DFT results

r2SCAN+rVV10 predicts that a freestanding (001)-oriented monoclinic HfO2 (P21/c) thin film with a thickness of 8 cation layers (with 2 adsorbed H2O per face in a 26 Å² surface unit cell) (remark: not checked against measurements) has a bulk-referenced out-of-plane strain between cation planes 1 and 2 (labeled from the surface, two-face average) of 1.0 %, a bulk-referenced out-of-plane strain between cation planes 2 and 3 (labeled from the surface, two-face average) of 0.1 %, a bulk-referenced out-of-plane strain between cation planes 3 and 4 (labeled from the surface, two-face average) of 0.2 % and a bulk-referenced out-of-plane strain between cation planes 4 and 5 (labeled from the surface, two-face average) of 0.1 %.

r2SCAN+rVV10 predicts that a free-standing (011) film of 8 cation layers cut from polar orthorhombic (Pca21) Hf0.5Zr0.5O2 (polar axis c, Hf and Zr in alternate planes, with 2 × (F⁻ added on the positive face and O replaced by F on the negative face) per 37 Å² cell, faces named by its polarization as cut) (remark: not checked against measurements; the film left that phase as it relaxed, and what it became depends on the search) has a relative change in interlayer spacing from the bulk value for cation layers 1 and 2 (layer 1 at the positive face of the polarisation) of -14.6 %, a relative change in interlayer spacing from the bulk value for cation layers 2 and 3 (layer 1 at the positive face of the polarisation) of 3.4 %, a relative change in interlayer spacing from the bulk value for cation layers 3 and 4 (layer 1 at the positive face of the polarisation) of -4.1 %, a relative change in interlayer spacing from the bulk value for cation layers 4 and 5 (layer 1 at the positive face of the polarisation) of -4.6 %, a relative change in interlayer spacing from the bulk value for cation layers 5 and 6 (layer 1 at the positive face of the polarisation) of -4.2 % and a relative change in interlayer spacing from the bulk value for cation layers 6 and 7 (layer 1 at the positive face of the polarisation) of 3.3 %.

r2SCAN+rVV10 gives a free-standing (001) film of 6 cation layers cut from tetragonal (P42/nmc) ZrO2 (indexed on a 3.6 × 3.6 × 5.2 Å cell, 1×2 cell, bare) (remark: this method missed its lab check) a bulk-referenced out-of-plane strain between cation planes 1 and 2 (labeled from the surface, two-face average) of 1.7 %, a bulk-referenced out-of-plane strain between cation planes 2 and 3 (labeled from the surface, two-face average) of 1.0 % and a bulk-referenced out-of-plane strain between cation planes 3 and 4 (labeled from the surface, two-face average) of 0.7 %.

r2SCAN+rVV10 gives a free-standing (001) film of 12 cation layers cut from rutile (P42/mnm) TiO2 (bare) (remark: this method missed its lab check) a bulk-referenced out-of-plane strain between cation planes 1 and 2 (labeled from the surface, two-face average) of -44.0 %, a bulk-referenced out-of-plane strain between cation planes 2 and 3 (labeled from the surface, two-face average) of 38.3 %, a bulk-referenced out-of-plane strain between cation planes 3 and 4 (labeled from the surface, two-face average) of -26.9 %, a bulk-referenced out-of-plane strain between cation planes 4 and 5 (labeled from the surface, two-face average) of 24.8 %, a bulk-referenced out-of-plane strain between cation planes 5 and 6 (labeled from the surface, two-face average) of -20.8 % and a bulk-referenced out-of-plane strain between cation planes 6 and 7 (labeled from the surface, two-face average) of 21.4 %.